Simulation summary

* xenotime YPO4 (I41/amd), Cl on O's site: r2SCAN with HSE06 band edges (-/+) thermodynamic transition level above the valence band edge 4.50 eV, (-/+) thermodynamic transition level below the conduction band edge 3.33 eV